First-principles data

Task: estimate the DFT-PBE result for La2O2Te in I4/mmm (+2% biaxial strain in the (001) plane) (remark: without LO-TO splitting).
Answer: top optical phonon 381 cm⁻¹

Q: What does PET-MAD-S 1.6 (machine-learned potential) give for SnSi3C2Ge2 in Pm?
A: The shear modulus (Hill average) is 55.55 GPa, the Young's modulus (Hill average) is 142.5 GPa, the Poisson's ratio (Hill average) is 0.283, the longitudinal speed of sound in a polycrystal is 6.096 km/s, the transverse speed of sound in a polycrystal is 3.356 km/s and the elastic Debye temperature is 445.0 K.